Calculated properties

We ran r²SCAN+rVV10 on Sn3Bi2 (Immm) and found that its interband ε2 (3 eV) is 11 and its interband ε2 (5 eV) is 2.8.

We ran r2SCAN on Sr3Ag3Au2 (Cmcm, no. 63) and found that its interband ε2 (0.5 eV) is 61, its interband ε2 (0.75 eV) is 43, its interband ε2 (1 eV) is 29, its interband ε2 (1.25 eV) is 21, its interband ε2 (1.5 eV) is 14 and its interband ε2 (2 eV) is 14.

When LaMg2Ni2 (I4/mmm, no. 139) is calculated with r2SCAN, the interband ε2 (3 eV) is 10 and the interband ε2 (5 eV) is 3.8.

When Sc2NiIr (P4/mmm, no. 123) is calculated with r2SCAN, the interband ε2 (3 eV) is 8.9 and the interband ε2 (5 eV) is 13.

When La6AsTe3S2 (C2/m, no. 12) is calculated with r²SCAN+rVV10, the interband ε2 (0.5 eV) is 73, the interband ε2 (0.75 eV) is 24, the interband ε2 (1 eV) is 26, the interband ε2 (1.25 eV) is 9.4, the interband ε2 (1.5 eV) is 4.4 and the interband ε2 (2 eV) is 2.2.

We ran r²SCAN+rVV10 on NiMnSe2 (P4/mmm, no. 123) and found that its interband ε2 (3 eV) is 7.4 and its interband ε2 (5 eV) is 7.7.

We ran r2SCAN on Hf3Mn2Ga (P4/mmm) and found that its interband ε2 (0.5 eV) is 28, its interband ε2 (0.75 eV) is 26, its interband ε2 (1 eV) is 14, its interband ε2 (1.25 eV) is 13, its interband ε2 (1.5 eV) is 17 and its interband ε2 (2 eV) is 26.

When CeEu2Si4 (Immm, no. 71) is calculated with r2SCAN, the interband ε2 (0.5 eV) is 47, the interband ε2 (0.75 eV) is 35, the interband ε2 (1 eV) is 28, the interband ε2 (1.25 eV) is 22, the interband ε2 (1.5 eV) is 17 and the interband ε2 (2 eV) is 11.

When YRhBi (Pnma, no. 62) is calculated with r2SCAN, the interband ε2 (3 eV) is 14 and the interband ε2 (5 eV) is 8.9.

When Sc2Pd2GaAl3 (Cm, no. 8) is calculated with r2SCAN, the interband ε2 (3 eV) is 11 and the interband ε2 (5 eV) is 10.

We ran r2SCAN on Y6AgGa2 (Immm, no. 71) and found that its interband ε2 (0.5 eV) is 44, its interband ε2 (0.75 eV) is 48, its interband ε2 (1 eV) is 39, its interband ε2 (1.25 eV) is 29, its interband ε2 (1.5 eV) is 23 and its interband ε2 (2 eV) is 15.

When MgRh2Sn (Fm-3m, no. 225) is calculated with r2SCAN, the interband ε2 (3 eV) is 11 and the interband ε2 (5 eV) is 6.9.